Calculated properties

Cd$_{3}$ZnSeTe$_{3}$ (R3m) | HSE06 | calculated electronic band gap 1.30 eV